DFT results

r2SCAN+rVV10 run on C34H32Cl4CuN6O2 in P-1 finished: N–Cu nearest-neighbor distance = 1.98 angstrom, Cu–Cl nearest-neighbor distance = 2.26 angstrom
r2SCAN meta-GGA run on ordered Na2Mg0.5Cd0.5Pb in P-6m2 finished: average volume per atom = 28.5 A^3/atom
r2SCAN with spin–orbit coupling run on In2Ga3As3S3 in Pmm2 finished: valence-band spin splitting = 0.00 meV, linear spin-splitting coefficient for holes = 0.14 eV Å, conduction-band spin splitting = 0.00 meV
r2SCAN meta-GGA run on Gd3Cu4Sn4 in Immm finished: elastic stiffness constant C11 = 164 GPa, elastic stiffness constant C12 = 61.4 GPa, elastic stiffness constant C13 = 47.0 GPa, elastic stiffness constant C22 = 147 GPa, elastic stiffness constant C23 = 45.0 GPa, elastic stiffness constant C33 = 166 GPa